Task: estimate the HSE06 on r²SCAN geometries result for a Ga atom (bonded to 5 O; 3.70 Å from the defect) at an O vacancy holding one H (charge +1; as H on metal; the missing O was bonded to 2 Ga and 1 Zn; nearest metals Ga at 1.8 Å, Ga at 2.0 Å, Zn at 2.7 Å, Zn at 2.9 Å and Zn at 3.2 Å) in a-InGaZnO4 model prepared by cooling at 3 K/ps (remark: such values missed their lab check; a learned potential made the glass).
Answer: quadrupole coupling C_Q of ⁷¹Ga 18.5 MHz